compound  symmetry  theory  lowest zone-center optical phonon frequency (negative if imaginary) [cm^-1]
NbTa4Ti2  P-1  PBEsol  67.10
Hf3SiN  Cmcm  PBEsol  98.43
InSbSe3  Cmc21  PET-MAD-S 1.6+D3(BJ) (machine-learned potential)  22.10
In5P4Sb  Cm  PBEsol  39.79